Computed values

Crystal, Space group, Case, measured, Method, Remark, Result
PtNi2Cu5, I4/mmm, -, -, DFT-r2SCAN, without LO-TO splitting, highest phonon wavenumber at q = 0 (without LO–TO splitting) 268 cm⁻¹
Ti6RuCo3Cu2, P4mm, "Ag substituting for Ru, 1 in 4", -, DFT-r2SCAN, doubtful, a-axis length 3.030 Å; c 18.28 Å; average nearest-neighbor distance at the 8-coordinate dopant site 2.712 Å; ΔV/V (per-atom volumes) 0.690 %
Pt2SSe2Te, Cm, "antimony replacing tellurium (SbTe) (site 2 of 2), 25% Sb", -, DFT (LDA), -, density of states N(E) averaged over approximately EF ± 0.4 eV 0.247 states/eV per atom
SnPtS2Te2, P3m1, -, -, DFT (LDA), -, density of states N(E) averaged over approximately EF ± 0.4 eV 0.305 states/eV per atom
TiRhCuAl, F-43m, -, -, DFT (LDA), -, density of states N(E) averaged over approximately EF ± 0.4 eV 0.709 states/eV per atom
LaCo2P2, P4/nmm, "(100) surface, 8.0 Å film", -, DFT-r2SCAN, doubtful, density of states N(E) averaged over approximately EF ± 0.2 eV 0.501 states/eV per atom; largest atomic spin magnetic moment 0.000 μ_B; spin polarization around the Fermi energy -12.71 %
HfCo5, F-43m, "rhodium replacing cobalt (RhCo) (16-fold site), 1 in 20", -, DFT-HSE06, doubtful: it includes the strain energy of another functional's geometry, substitution energy -1.34 eV
cubic BaSnO3, Pm-3m, "tungsten replacing tin (WSn), 1 in 8", -, r2SCAN+rVV10, doubtful, substitution energy 0.28 eV
Ta3Al, Cmcm, -, "Ta3Al (phase not stated): formation enthalpy = -37.2 kJ/mol, or -0.0964 eV/atom (298 K, Knudsen effusion mass spectrometry)", optB88-vdW, doubtful: it includes the strain energy of another functional's geometry, formation energy per atom -0.14 eV atom⁻¹
(110) YMoN3 surface, P21/m, 11.9 Å film, -, r2SCAN+rVV10, -, "calculated direct gap Eg,dir 1.710 eV"
PtNiGa, P-1, -, -, DFT-PBEsol, -, calculated bandgap 0.00 eV
(10-10) In3Sb2 surface, P-3m1, 4.2 Å film, -, DFT-HSE06, doubtful: it includes the strain energy of another functional's geometry, surface energy 0.54 J m⁻²
K3Ag2F7, Ccce, "copper replacing silver (CuAg), 1 in 4", -, vdW-DF2, -, density of states N(E) averaged over approximately EF ± 0.4 eV 0.286 states/eV per atom; total spin magnetic moment of the cell 0.001 μ_B; largest atomic spin magnetic moment 0.000 μ_B
SnGe11, C2, "boron replacing germanium (BGe) (site 4 of 6), 1 in 22", -, r2SCAN+SOC, -, calculated largest energy gap near the Fermi level 0.336 eV; calculated occupied-unoccupied gap 0.000 eV
La8As5S3, R-3m, -, -, MS1, -, volume per atom 28.0 Å3/atom
(11-20) SrMgAuAg surface, R3m, 7.0 Å film, -, DFT-HSE06, doubtful, density of states N(E) averaged over approximately EF ± 0.2 eV 0.384 states/eV per atom
(10-10) Sc3Pt2Sn3 surface, P-62m, 12.8 Å film, -, DFT-HSE06, -, work function 3.89 eV
NaInSe2, R-3m, "mercury replacing indium (HgIn), 1 in 7", -, DFT-r2SCAN, -, total spin magnetic moment of the cell 1 μ_B; largest atomic spin magnetic moment 0.081 μ_B
PtSbAs, P213, -, -, DFT-HSE06, doubtful: it includes the strain energy of another functional's geometry, formation energy per atom -0.65 eV atom⁻¹
MgRh3B, C2, "Cu substituting for Mg, 1 in 6", -, DFT-r2SCAN, -, substitution energy 1.38 eV
CaCrO3, -, "(001) film, about 8 Å thick", -, DFT-PBEsol, not the ground state, net magnetization 0.40 Bohr magnetons per atom
Ga4Al2As5Sb, P1, -, -, DFT-r2SCAN, -, a-axis length 4.055 Å; b-axis lattice constant 6.683 Å; c 10.72 Å
KAs4O6Br, P6/mmm, "neutral O vacancy, 36-atom cell, from the pure elements", -, r2SCAN+D3(BJ)-ATM, doubtful: it includes the strain energy of another functional's geometry, energy of formation 3.71 eV
Y2Ni8InSnAl4, C2/m, -, -, PET-OMat-S (machine-learned potential), -, polycrystalline shear modulus in the Voigt-Reuss-Hill approximation 36.66 GPa; VRH Young's modulus 96.85 GPa; highest zone-center phonon frequency of the computed cell 350.8 cm⁻¹; mixing enthalpy with respect to R-3m YNi4SnAl2 and R-3m YNi4InAl2 0.820 meV atom⁻¹; νH 0.321; aggregate compressional wave velocity VP 4.618 km/s
Ga2B4As3Sb3, P3m1, "aluminum replacing boron (AlB) (site 3 of 4), 1 in 12", -, SCAN, doubtful: it includes the strain energy of another functional's geometry, substitution energy -0.01 eV
RbKAu2S2, Amm2, "phosphorus replacing sulfur (PS) (6-fold site), 1 in 8", -, DFT (LDA), -, total spin magnetic moment of the cell 0.999 μ_B; largest atomic spin magnetic moment 0.222 μ_B
MgCd3Zn2S6, P31m, "(10-10) surface, 17.9 Å film", -, DFT-PBEsol, -, IP 6.10 eV
(0001) Zn4Al3 surface, P63/m, 9.2 Å film, -, DFT-r2SCAN, -, surface energy 0.57 J m⁻²
(001) PtPd2Cu surface, Cmcm, 7.6 Å film, -, r2SCAN+rVV10, doubtful, density of states N(E) averaged over approximately EF ± 0.2 eV 1.391 states/eV per atom
(11-20) BaCdOPo surface, P63mc, 6.7 Å film, -, DFT-HSE06, -, "calculated direct gap Eg,dir 2.397 eV"
CuBC4N4, P-43m, "tantalum replacing copper (TaCu), 1 in 4", -, DFT-PBEsol, -, substitution energy 1.65 eV
Co2Pt2NiAl, -, "(010) film, about 7 Å thick (on the ordered crystal's own axes), with Cu for the outermost Al", -, DFT-HSE06, doubtful, work function 4.44 eV